Simulation summary

We ran DFT-r2SCAN on a Zn atom (with a share of the trapped electrons; neighbours O at 1.96, 2.01 and 2.01 Å; nearest metal Zn at 2.80 Å; 1.48 Å from the defect) at an O vacancy (charge 0; the missing O was bonded to 1 In and 3 Zn; nearest metals Zn at 1.5 Å, Zn at 1.5 Å, In at 2.1 Å, Zn at 2.5 Å and Zn at 3.0 Å) in indium zinc oxide (amorphous, 1 In per 3 Zn) (remark: such values missed their lab check; a learned potential made the glass; it may ionize in a larger cell; the sign means little, as η is near 1) and found that its ⁶⁷Zn NMR quadrupolar coupling parameter C_Q is 10.0 MHz and its electric field gradient asymmetry parameter is 0.95.
When Sc in solid solution in tantalum nitride (Ta4N5) (space group I4/m, #87) (rich limits from the elemental reference phases or the onset of spontaneous vacancy formation, neglecting secondary compound phases) is calculated with PBEsol on r2SCAN geometries (remark: not checked against measurements; this route is in doubt), the activation energy for interstitial diffusion at equilibrium under Ta-rich conditions, referenced to the most stable site is 5.64 eV and the activation energy for interstitial diffusion at equilibrium under N-rich conditions, referenced to the most stable site is 8.15 eV.